Task: estimate the r²SCAN+rVV10 result for Ni2CoMn (No. 123).
Answer: near-Fermi-level density of states (DOS, window half-width ≈ 0.4 eV) 0.607 states/eV per atom, spin polarization ratio near the Fermi energy -44.06 % and largest single-site spin moment (m_max) 3.612 μB

Q: What does PET-OMAD-S (machine-learned potential) give for a neutral C vacancy (site 4 of 5) in Zr2Ta4C5Si (Pm) (24-atom cell, from the pure elements)?
A: The formation enthalpy is 1.59 eV.

Task: estimate the HSE12s result for a (110)-oriented L21 AlCo2Nb surface (8.3 Å film) (remark: doubtful: it includes the strain energy of another functional's geometry).
Answer: surface energy γ 2.60 J m-2

Q: What does MACE-MPA-0+D3(BJ) (machine-learned potential) give for a two-dimensional structure of MoWS3Se (No. 6) (1 layer)?
A: The cleavage energy Ecl is 0.51 J m-2.

Task: estimate the MACE-MPA-0 (machine-learned potential) result for neutral La on the Mg site (La_Mg) (14-fold site) in AgLa4Mg3 (No. 123) (32-atom cell, from the pure elements).
Answer: formation enthalpy 0.57 eV

Q: What does r2SCAN give for an As-for-Sn substitution (As_Sn) (next to 4 Ag, 2 Cu and 8 Ni) in Sn4Cu3AgNi8 (No. 123) (1 in 8)?
A: The unit cell dimension a is 4.230 Å, the lattice parameter c is 11.76 Å, the average of the 14 shortest interatomic distances from the doping site is 2.703 Å and the per-atom volume change ΔV/V0 is -1.086 %.

Task: estimate the PBEsol result for AgAuZr2 (No. 99).
Answer: ΔEf -0.37 eV atom⁻¹

Q: What does AM05 give for HfY5N6 (No. 12)?
A: The near-Fermi-level density of states (DOS, window half-width ≈ 0.4 eV) is 0.127 states/eV per atom.

Q: What does rVV10 give for AlCuTi6 (No. 187)?
A: The near-Fermi-level density of states (DOS, window half-width ≈ 0.4 eV) is 1.319 states/eV per atom.

Q: What does r2SCAN give for a neutral Ti-on-Pd antisite in TiPdGe (P-6m2) (36-atom cell)?
A: The near-Fermi-level density of states (DOS, window half-width ≈ 0.4 eV) is 0.620 states/eV per atom.

Q: What does rev-vdW-DF2 give for neutral Pd on the Ir site (Pd_Ir) in Pd3Pt4Ir (No. 12) (32-atom cell, from the pure elements) (remark: doubtful: it includes the strain energy of another functional's geometry)?
A: The formation enthalpy is -0.37 eV.

Q: What does r2SCAN give for the (100) surface of Ta4Mn (I4/m) (10.8 Å film)?
A: The surface energy γ is 3.05 J m-2.